Calculated properties

When K8VO6 (Cmc2_1, #36) is calculated with PBE+U, the heat of formation is -1.69 eV atom⁻¹.

When cubic double perovskite barium bismuth oxide is calculated with MACE-MPA-0 (machine-learned potential) (remark: doubtful: this method may have relaxed the cell to another structure than the given one), the heat of formation is -1.96 eV atom⁻¹.